Computed values

When the reaction 4/3 AlH3(N(CH3)3)(g) + MoBr4(g) → Mo(s) + 4/3 AlBr3(g) + 4/3 N(CH3)3(g) + 2 H2(g) is calculated with optB88-vdW//rev-vdW-DF2 (remark: this method missed its lab check, putting depositions too far uphill), the reaction energy (electronic) is -2.88 eV, the reaction free energy ΔG(T = 200 °C, p$_i$ = 1 bar for each gas) is -4.24 eV, the reaction free energy ΔG(T = 300 °C, p$_i$ = 1 bar for each gas) is -4.51 eV and the reaction free energy ΔG(T = 400 °C, p$_i$ = 1 bar for each gas) is -4.77 eV. When the reaction Ru(acac)2(CO)2(g) + 2 SiH(CH3)3(g) → Ru(s) + 2 SiH3OC(CH3)(CHC(CH3)(O))(g) + 7/2 C2H4(g) + CO2(g) (acac: acetylacetonate) is calculated with optB88-vdW//rev-vdW-DF2 (remark: this method missed its lab check, putting depositions too far uphill), the reaction energy (electronic) is 4.84 eV, the reaction free energy ΔG(T = 200 °C, p$_i$ = 1 bar for each gas) is 2.07 eV, the reaction free energy ΔG(T = 300 °C, p$_i$ = 1 bar for each gas) is 1.58 eV and the reaction free energy ΔG(T = 400 °C, p$_i$ = 1 bar for each gas) is 1.09 eV. We ran rev-vdW-DF2 on the reaction Ti(CH3)Cl3(g) + [AlCl3]2(g) + 7/2 H2(g) → TiAl(s) + Al(CH3)Cl2(g) + 7 HCl(g) (remark: this method missed its lab check, putting depositions too far uphill) and found that its reaction energy (electronic) is 7.84 eV, its reaction free energy ΔG(T = 200 °C, p$_i$ = 1 bar for each gas) is 6.03 eV, its reaction free energy ΔG(T = 300 °C, p$_i$ = 1 bar for each gas) is 5.65 eV and its reaction free energy ΔG(T = 400 °C, p$_i$ = 1 bar for each gas) is 5.28 eV. When the reaction Rh(EtCp)(chd)(g) + 26 HCOOH(g) → Rh(s) + 39 CO(g) + 43/2 H2(g) + 13 H2O(g) (chd: 1,3-cyclohexadiene) is calculated with r2SCAN+rVV10//rev-vdW-DF2 (remark: this method missed its lab check, putting depositions too far uphill), the reaction energy (electronic) is 45.76 eV, the reaction free energy ΔG(T = 200 °C, p$_i$ = 1 bar for each gas) is 7.60 eV, the reaction free energy ΔG(T = 300 °C, p$_i$ = 1 bar for each gas) is 1.02 eV and the reaction free energy ΔG(T = 400 °C, p$_i$ = 1 bar for each gas) is -5.58 eV. We ran rev-vdW-DF2 on the reaction Ir(cod)Cp(g) + 13 (CH3)2NNH2(g) → Ir(s) + 13 CH3NCH2(g) + 13 HCN(g) + 43/2 H2(g) (cod: 1,5-cyclooctadiene) (remark: this method missed its lab check, putting depositions too far uphill) and found that its reaction energy (electronic) is 23.70 eV, its reaction free energy ΔG(T = 200 °C, p$_i$ = 1 bar for each gas) is -6.16 eV, its reaction free energy ΔG(T = 300 °C, p$_i$ = 1 bar for each gas) is -11.07 eV and its reaction free energy ΔG(T = 400 °C, p$_i$ = 1 bar for each gas) is -16.05 eV. When the reaction NiCp(NO)(g) + 2 SiH4(g) → NiSi2(s) + 1/3 CpH(g) + 2/3 C2H2(g) + HCN(g) + CO(g) + 13/3 H2(g) is calculated with r2SCAN+rVV10//rev-vdW-DF2 (remark: this method missed its lab check, putting depositions too far uphill), the reaction energy (electronic) is 0.36 eV, the reaction free energy ΔG(T = 200 °C, p$_i$ = 1 bar for each gas) is -2.72 eV, the reaction free energy ΔG(T = 300 °C, p$_i$ = 1 bar for each gas) is -3.28 eV and the reaction free energy ΔG(T = 400 °C, p$_i$ = 1 bar for each gas) is -3.86 eV. When the reaction 16/3 RuAl(s) + [RuCl2(CO)3]2(g) → 2 Al2O3(s) + 22/3 Ru(s) + 6 C(s) + 2/3 [AlCl3]2(g) is calculated with RPBE//rev-vdW-DF2 (remark: this method missed its lab check, putting depositions too far uphill), the reaction energy (electronic) is -14.54 eV, the reaction free energy ΔG(T = 200 °C, p$_i$ = 1 bar for each gas) is -12.85 eV, the reaction free energy ΔG(T = 300 °C, p$_i$ = 1 bar for each gas) is -12.51 eV and the reaction free energy ΔG(T = 400 °C, p$_i$ = 1 bar for each gas) is -12.15 eV. We ran optB88-vdW//rev-vdW-DF2 on the reaction 2 Ru(C6H6)(chd)(g) + 9 SiH2Cl2(g) → Ru2Si3(s) + 4 C6H6(g) + 6 SiHCl3(g) + 8 H2(g) (chd: 1,3-cyclohexadiene) (remark: this method missed its lab check, putting depositions too far uphill) and found that its reaction energy (electronic) is -5.63 eV, its reaction free energy ΔG(T = 200 °C, p$_i$ = 1 bar for each gas) is -9.90 eV, its reaction free energy ΔG(T = 300 °C, p$_i$ = 1 bar for each gas) is -10.65 eV and its reaction free energy ΔG(T = 400 °C, p$_i$ = 1 bar for each gas) is -11.41 eV. We ran RPBE//rev-vdW-DF2 on the reaction Ir(C2H4)2Cp(g) + 3/2 Al(CH3)2Cl(g) → IrAl(s) + 1/2 AlCl3(g) + CpH(g) + 2 C2H4(g) + 3/2 C2H2(g) + 5/2 H2(g) (remark: this method missed its lab check, putting depositions too far uphill) and found that its reaction energy (electronic) is 2.81 eV, its reaction free energy ΔG(T = 200 °C, p$_i$ = 1 bar for each gas) is -0.79 eV, its reaction free energy ΔG(T = 300 °C, p$_i$ = 1 bar for each gas) is -1.41 eV and its reaction free energy ΔG(T = 400 °C, p$_i$ = 1 bar for each gas) is -2.03 eV.